Simulation summary

bixbyite In2O3 [Ia-3], interstitial H next to interstitial O, charge 0, spin 1/2, about C1 symmetry, nucleus: In with 7 O at 2.16 to 2.39 Å and 1 H at 2.43 Å, 2.18 Å from the atom with the most spin | PBEsol on HSE06 geometries (remark: this charge is never the stable one) | indium-115 quadrupole coupling constant eQV_zz/h: 91.2 MHz | Voronoi atomic spin population ρ: -0.001 electrons
IGZO [P2/m], Sn–F complex (Sn$_\text{Ga}$–F$_\text{i}$), Ga and Zn ordered in rows, charge +1, spin 1/2, about Cs symmetry, nucleus: In with 6 O at 2.16 to 2.26 Å, 5.15 Å from the atom with the most spin | PBEsol on HSE06 geometries | indium-115 quadrupole coupling constant eQV_zz/h: 202 MHz | Voronoi atomic spin population ρ: -0.001 electrons